DFT results

Calculations on orthorhombic Sn₂Pt₂NbSc in #31 with HSEsol yield a computed smallest direct gap of 1.206 eV.

With rVV10, we obtain for a neutral Ge_Ga center in tetragonal GaCa₅Ge₂ in #140 (32-atom cell, from the pure elements) (remark: doubtful: it includes the strain energy of another functional's geometry) a formation energy of -0.75 eV.